Calculated properties

When an Ir_Ga center in cubic gallium arsenide (net spin 0 μB at charge +2 and 1 μB at charge +1) is calculated with r2SCAN (remark: from an extrapolated curve; such barriers missed their lab check, and real ones can be far lower), the classical electron capture barrier at charge +2 from the configuration coordinate diagram is 1.21 eV.
When Mg on Hf's site next to Ti on Hf's site in monoclinic HfO2 in P21/c (net spin 1 μB at charge -1 and 0 μB at charge -2) is calculated with DD-r2SCAN (remark: one charge is never the lowest (negative U); such barriers missed their lab check, and real ones can be far lower), the classical electron capture barrier at charge -1 from the configuration coordinate diagram is 2.41 eV.
When Mg on Si's site next to Si on N's site in β-Si3N4 in P63/m (on the N site with 3 Si neighbours at a mean 1.74 Å, net spin 0 μB at charge -1 and 1 μB at charge -2, in a metastable form at charge -1) is calculated with DD-r2SCAN (remark: such barriers missed their lab check, and real ones can be far lower), the classical electron capture barrier at charge -1 from the configuration coordinate diagram is 0.26 eV, the Marcus barrier for electron capture in charge state -1 is 0.30 eV and the ΔEb for h⁺ capture (Marcus), initial charge state -2 is 1.56 eV.
We ran HISS on a Cd_Si center in c-silicon (net spin 2 μB at charge 0 and 1 μB at charge -1) (remark: the spin is unsure; from an extrapolated curve; such barriers missed their lab check, and real ones can be far lower) and found that its classical electron capture barrier at charge 0 from the configuration coordinate diagram is 0.47 eV and its Eb,p (classical, CC diagram, q = -1 before capture) is 0.50 eV.
We ran HISS on a Mn_Al center in corundum (aluminum oxide) (net spin 3 μB at charge +1 and 4 μB at charge 0) (remark: a lower electronic state was found; the carrier changes its orbital on the way; such barriers missed their lab check, and real ones can be far lower) and found that its Eb,p (classical, CC diagram, q = 0 before capture) is 0.40 eV and its ΔEb for h⁺ capture (Marcus), initial charge state 0 is 0.27 eV.
When a vanadium dopant on a Si site next to a Cl dopant on a C site in 4H-silicon carbide in P6_3mc, #186 (on the quasi-cubic site of C and the quasi-cubic site of Si, net spin 1 μB at charge +3 and 2 μB at charge +2) is calculated with HSE06 (remark: from an extrapolated curve; such barriers missed their lab check, and real ones can be far lower), the Eb,p (classical, CC diagram, q = +2 before capture) is 0.01 eV.
We ran HISS on a V_Zn center in zinc telluride in F-43m, #216 (net spin 1 μB at charge -1 and 0 μB at charge -2) (remark: from an extrapolated curve; such barriers missed their lab check, and real ones can be far lower) and found that its Eb,p (classical, CC diagram, q = -2 before capture) is 0.25 eV and its ΔEb for h⁺ capture (Marcus), initial charge state -2 is 0.12 eV.
When a vanadium dopant on a Ge site in rutile germania (net spin 0 μB at charge +1 and 1 μB at charge 0) is calculated with r2SCAN (remark: such barriers missed their lab check, and real ones can be far lower), the classical electron capture barrier at charge +1 from the configuration coordinate diagram is 0.57 eV, the Marcus barrier for electron capture in charge state +1 is 0.62 eV, the Eb,p (classical, CC diagram, q = 0 before capture) is 0.04 eV and the ΔEb for h⁺ capture (Marcus), initial charge state 0 is 0.04 eV.
When S on N's site next to interstitial H in wurtzite GaN in P63mc (net spin 1 μB at charge +1 and 0 μB at charge 0, in a metastable form at charge +1) is calculated with r2SCAN (remark: one charge is never the lowest (negative U); the pair isn't bound at some charges; from an extrapolated curve; such barriers missed their lab check, and real ones can be far lower), the Eb,p (classical, CC diagram, q = 0 before capture) is 0.01 eV.
We ran HISS on a Mn_B center in boron nitride in F-43m, #216 (net spin 2 μB at charge +2 and 1 μB at charge +1) (remark: such barriers missed their lab check, and real ones can be far lower) and found that its Eb,p (classical, CC diagram, q = +1 before capture) is 0.00 eV and its ΔEb for h⁺ capture (Marcus), initial charge state +1 is 0.00 eV.
We ran HSE06 on the H_i–V_Si complex in low quartz (silica) (net spin 2 μB at charge +1 and 1 μB at charge 0) (remark: one vibration describes it poorly; such barriers missed their lab check, and real ones can be far lower) and found that its classical electron capture barrier at charge +1 from the configuration coordinate diagram is 0.83 eV.
We ran HSE06 on a Re_Mg center in magnesium oxide in Fm-3m, #225 (net spin 3 μB at charge +2 and 2 μB at charge +1) (remark: from an extrapolated curve; such barriers missed their lab check, and real ones can be far lower) and found that its classical electron capture barrier at charge +2 from the configuration coordinate diagram is 0.67 eV.
When the Zn_Ga–Sn_In complex in IGZO in P2/m, #10 (with its cations ordered, on the In site with 6 O neighbours at a mean 2.19 Å, net spin 1 μB at charge +1 and 0 μB at charge 0) is calculated with DD-r2SCAN (remark: the carrier changes its orbital on the way; such barriers missed their lab check, and real ones can be far lower), the classical electron capture barrier at charge +1 from the configuration coordinate diagram is 0.65 eV, the Marcus barrier for electron capture in charge state +1 is 0.89 eV and the ΔEb for h⁺ capture (Marcus), initial charge state 0 is 0.00 eV.
When a N_i center in bixbyite indium(III) oxide (net spin 1 μB at charge +4 and 0 μB at charge +3, in a metastable form at charge +3) is calculated with r2SCAN (remark: the same atoms are lower as another defect; the carrier changes its orbital on the way; one charge would lose its carrier to a band; from an extrapolated curve; such barriers missed their lab check, and real ones can be far lower), the classical electron capture barrier at charge +4 from the configuration coordinate diagram is 0.03 eV and the Marcus barrier for electron capture in charge state +4 is 0.08 eV.
When the V_Ga–F_O complex in beta-gallium(III) oxide (on the Ga site with 4 O neighbours at a mean 1.84 Å and the O site with 3 Ga neighbours at a mean 1.91 Å, net spin 1 μB at charge -1 and 0 μB at charge -2, in a metastable form at charge -2) is calculated with DD-r2SCAN (remark: the host also self-traps holes; from an extrapolated curve; such barriers missed their lab check, and real ones can be far lower), the Eb,p (classical, CC diagram, q = -2 before capture) is 0.71 eV.
When an Ir_Al center in wurtzite aluminum nitride in P6_3mc, #186 (net spin 3 μB at charge -1 and 2 μB at charge -2) is calculated with HSE06 (remark: the carrier changes its orbital on the way; from an extrapolated curve; such barriers missed their lab check, and real ones can be far lower), the classical electron capture barrier at charge -1 from the configuration coordinate diagram is 0.02 eV.
We ran HSE06 on a vanadium dopant on a Ga site in cubic gallium antimonide (net spin 2 μB at charge 0 and 3 μB at charge -1) (remark: from an extrapolated curve; such barriers missed their lab check, and real ones can be far lower) and found that its classical electron capture barrier at charge 0 from the configuration coordinate diagram is 0.03 eV.
When the H_i–C_Si complex in zinc blende Si0.5Ge0.5 in F-43m, #216 (an ordered alloy, net spin 0 μB at charge +1 and 1 μB at charge 0) is calculated with r2SCAN (remark: the same atoms are lower as another defect; one charge would lose its carrier to a band; such barriers missed their lab check, and real ones can be far lower), the Eb,p (classical, CC diagram, q = 0 before capture) is 0.05 eV and the ΔEb for h⁺ capture (Marcus), initial charge state 0 is 0.05 eV.
We ran DD-r2SCAN on a Tc_Zr center in baddeleyite (zirconium dioxide) (net spin 3 μB at charge 0 and 2 μB at charge -1) (remark: from an extrapolated curve; such barriers missed their lab check, and real ones can be far lower) and found that its classical electron capture barrier at charge 0 from the configuration coordinate diagram is 0.21 eV.
When the V_O–Ga_Hf complex in ordered Hf0.5Zr0.5O2 in Pc, #7 (on the O site with 2 Hf + 1 Zr neighbours at a mean 2.11 Å, net spin 1 μB at charge 0 and 0 μB at charge -1) is calculated with HSE06 (remark: one charge is never the lowest (negative U); one vibration describes it poorly; the host also self-traps holes; such barriers missed their lab check, and real ones can be far lower), the Eb,p (classical, CC diagram, q = -1 before capture) is 0.81 eV and the ΔEb for h⁺ capture (Marcus), initial charge state -1 is 0.43 eV.